DFT results

Q: What does PBEsol give for Ca substituting for La (15-fold site) in La2Zn5Sn (space group P21/m) (1 in 8)?
A: The density of states within about 0.4 eV of the Fermi level is 0.483 states/eV per atom.

Task: estimate the mTASK result for RhSbS₃ (space group P2₁/m, no. 11) (remark: doubtful: the gap is so narrow that the bands may be inverted).
Answer: hole mass (harmonic mean over directions) 0.744 m_e

Q: What does PBEsol give for Zr2Ru3NiSiGe2 (space group Pm) (remark: doubtful: the cell and its end members may not have kept one structure)?
A: The energy of mixing from Zr2Ru3NiSi3 and Zr2Ru3NiGe3 in the Amm2 structure is 6.855 meV/atom.

Task: estimate the HSE06 result for a neutral vanadium vacancy defect (site 2 of 2) in vanadium niobium molybdenum telluride (V₂NbMoTe₈) (space group Pmm2, no. 25) (24-atom cell).
Answer: density of states within about 0.4 eV of the Fermi level 0.362 states/eV per atom, spin polarisation near the Fermi level -2.85 % and largest spin moment on one atom 1.408 μB

Q: What does PBEsol give for a neutral gallium vacancy defect in intermetallic Sc₃Rh₄Ga (space group R-3m, no. 166) (32-atom cell, from the pure elements)?
A: The formation energy is 3.22 eV.

Q: What does HSE06 give for the (100) face of ordered In₀.₈Al₀.₂N (space group I-4m2, no. 119) (5.1 Å film) (remark: doubtful: the cells may differ in a second way, such as a distortion that only some of them made, so their differences needn't come from the stated change)?
A: The surface energy is 1.66 J/m².

Task: estimate the HSE06 result for neutral carbon in an interstitial position in intermetallic ZrAgCu (space group P-6m2, no. 187) (36-atom cell).
Answer: density of states within about 0.4 eV of the Fermi level 0.492 states/eV per atom

Task: estimate the r2SCAN result for the (11-20) surface of Cs3RbNa2As2 (space group P3m1) (8.1 Å film).
Answer: electron affinity 2.02 eV

Task: estimate the PBEsol result for tin incorporated on the aluminum sublattice in copper zinc aluminum telluride (CuZn₂AlTe₄) (space group I-42m, no. 121) (1 in 5) (remark: doubtful: the k-mesh, or the interpolation on it, may be too coarse).
Answer: net spin moment of the cell 0.247 μB and largest spin moment on one atom 0.034 μB

Q: What does LDA give for the (010) face of InGaAsSb (space group Cm, no. 8) (8.6 Å film) (remark: doubtful: it includes the strain energy of another functional's geometry)?
A: The surface energy is 0.56 J/m².

Task: estimate the PET-OMat-S (machine-learned potential) result for the (010) face of YScMn₂CSi₂ (space group Cm, no. 8) (5.5 Å film).
Answer: surface energy 1.95 J/m²

Task: estimate the SOGGA result for the (100) face of Ba₂CuGe₂O₇ (space group P-42₁m, no. 113) (12.7 Å film).
Answer: largest spin moment on one atom 0.563 μB